DFT results

LiH₃NBr in #4 / HSE06+D3 / volume 13.2 Å³ per atom
Nb2Co4Pt3 in P-3m1 / HSE / calculated band gap 0.00 eV